{"formula": "Ag2HfSO6", "sg": "R3, No. 146", "xc": "r2SCAN", "average electron effective mass [m_0]": 0.41}